First-principles data

trigonal Sc<sub>4</sub>InGa<sub>3</sub>N<sub>8</sub> (P3m1, #156), neutral Vac<sub>N</sub> (site 7 of 8), 48-atom cell / r2SCAN+rVV10 (remark: doubtful: the moment doesn't fit the electron count, so bands are partly filled on this k-mesh) / calculated widest gap near the Fermi level 1.245 eV / calculated gap between filled and empty levels 0.000 eV
tetragonal Hf<sub>3</sub>Si<sub>2</sub> (P4/mbm, #127), Al<sub>Si</sub>, 1 in 12 / PBEsol / density of states within about 0.4 eV of the Fermi level 0.662 states/eV per atom
TaNb3O10 (Pm) / r2SCAN / energy of mixing from Ta2O5 and Nb2O5 in the Pbam structure 0.740 meV/atom
orthorhombic Ta<sub>5</sub>Ru<sub>6</sub>Pt (Immm, #71) / PBEsol+DMFT / calculated band gap 0.0 eV
CaBi<sub>2</sub>F<sub>8</sub>, slab model of the (100) surface, about 8 Å thick (on the ordered crystal's own axes), with H for the outermost F / LDA / ionization energy 5.8 eV
monoclinic SO<sub>3</sub> (P2<sub>1</sub>/c, #14), vanadium substituting for sulfur, 1 in 8 / PBEsol / net spin moment of the cell 1 μB / largest spin moment on one atom 0.744 μB
Ti3Si5C8 (R3m) / r2SCAN / mean electronic relative permittivity 10.45 / long-wavelength refractive index (mean over directions) 3.232
trigonal InAl<sub>2</sub> (P-3m1, #164) / PBEsol / density of states within about 0.2 eV of the Fermi level 0.425 states/eV per atom / mean Fermi velocity 13.04 10⁵ m/s
CdSiSb<sub>2</sub>, slab model of the (110) surface, about 9 Å thick (on the ordered crystal's own axes) / SG4 / ionization energy 4.5 eV
hexagonal La<sub>2</sub>Cu<sub>2</sub>GeSn (P-6m2, #187), neutral Sn<sub>Ge</sub>, 24-atom cell / r2SCAN / density of states within about 0.4 eV of the Fermi level 0.426 states/eV per atom
NbAu (P4/mmm) / mBEEF (remark: doubtful: it includes the strain energy of another functional's geometry) / formation energy -0.2 eV per atom
hexagonal NiPdSi (P-62m, #189) / HSE06 / calculated band gap 0.0 eV